Computed values

crystal; symmetry; case; theory; result
monoclinic Al2TaNbO8; Cm; -; GGA-PBE; "unit-cell parameter a 12.26 Å; lattice constant b 3.801 Å; unit-cell edge length c 6.523 Å; ρ 5.228 g cm⁻³; avg. NN distance rNN 1.877 Å; β (conventional cell) 107.7 °"
Al6P5As; P3m1; +2% biaxial strain in the (0001) plane; GFN1-xTB (tight binding); atomic volume 22.1 Å3/atom